Compound & Symmetry & Functional & Surface energy per unit area [J/m2] \\
\hline
Fe2MoAl(111) surface & Fm-3m, no. 225 & r²SCAN & 2.65 \\
SrAgSn3(110) surface & I4mm, no. 107 & r2SCAN+rVV10 & 0.67 \\